First-principles data

With DFT (PBEsol), we obtain for CsZn₂I₅ in C2 a bulk modulus K of 8 GPa. With DFT (PBEsol), we obtain for MgCd₂Sn₂S₅ in R3̄m (in the MgCd₂Sn₂Se₅ lattice) a bulk modulus K of 41 GPa. Calculations on Rb₂NaBi in P6₃/mmc (in the K₂NaBi lattice) with DFT-LDA yield a bulk modulus K of 21 GPa. With DFT (PBEsol), we obtain for K2PdF3Cl in Amm2 a bulk modulus K of 21 GPa.